crystal, space group, case, theory, remark, top optical phonon [cm⁻¹]
monoclinic GaAl2B2N5, Cm, "+3.6% shear, axes [001] and [010]", DFT-PBEsol, without LO-TO splitting, 995
monoclinic PtTa2S4Se2, C2/m, -, r²SCAN+D3(BJ), without LO-TO splitting, 377
orthorhombic TaVPt6, Cmmm, +2.4% biaxial (001) strain at constant perpendicular cell length, DFT-PBEsol, without LO-TO splitting, 181
orthorhombic TiW2NbSi4, Pmm2, -, PET-OMat-S (machine-learned potential), without LO-TO splitting, 414
hexagonal Ti2RuPdGa2, P-6m2, under 12 GPa, hybrid DFT (HSE06), without LO-TO splitting, 347
tetragonal Y2Ag3, I4/mmm, in the Sc2Ag3 lattice, DFT (r2SCAN), without LO-TO splitting, 201
cubic LiAg3, Pm-3m, in the PtAg3 lattice, DFT (r2SCAN), without LO-TO splitting, 291
monoclinic ordered Sn0.5Ge0.5Se0.5Te0.5, Pm, -, SevenNet-l3i5 (machine-learned potential), without LO-TO splitting, 142